BBB on Al/Ni-terminated NiAl(110) by rev-vdW-DF2 → minimum bond length from adsorbed-species boron to surface nickel 1.93 angstrom, minimum bond length from adsorbed-species boron to surface aluminum 2.33 angstrom, adsorbate B–B bond length 1.59 angstrom